| Formula | Space group | Case | Theory | Result |
|---|---|---|---|---|
| C2H8ClN5O | P-1 | -3% uniaxial strain along [001] | HSE06+D3(BJ) | theoretical smallest direct gap 6.012 eV; hole mass (harmonic mean over directions) 4.401 m_e |
| CsNO2 | P3121 | - | TPSS | theoretical smallest direct gap 2.737 eV |